DFT results

trigonal IrGe4 (No. 152), +1% uniaxial strain along [11-20] by DFT-r2SCAN -> volume per atom 17.6 Å³ per atom